formula; symmetry; functional; result
VAlSeS3; #11; r2SCAN+rVV10; "largest local moment 1.52 μB; saturation magnetization 0.00 T; energetic preference for ferromagnetism over the lowest-lying alternative ordering -1 meV per magnetic atom"
NaBH4; P42/nmc; r2SCAN meta-GGA; "H2 release energy 0.96 eV per molecule; mass of H2 liberated in step 1 per unit mass of starting material 5.77 %"